DFT (PBEsol) run on GaAlAs2 (P2/m) finished: elastic Debye temperature = 332.0 K
HSE06 hybrid DFT run on BAl3P3Sb (P3m1) finished: elastic Debye temperature = 438.3 K
DFT (PBEsol) run on Ta3Pt4Cu (Pmmm) finished: elastic Debye temperature = 314.1 K
HSE06 hybrid DFT run on CsRb2TlCl4 (P2/m) finished: elastic Debye temperature = 141.8 K
DFT (PBEsol) run on Hf2CdN (Cmcm) finished: elastic Debye temperature = 342.7 K
DFT (PBEsol) run on KNa2BiO4 (I-42m) finished: elastic Debye temperature = 226.4 K
DFT (PBEsol) run on MgAgInSn (P3m1) finished: elastic Debye temperature = 195.6 K
GFN1-xTB (tight binding) run on InGaAlAs3 (Cc) finished: elastic Debye temperature = 241.0 K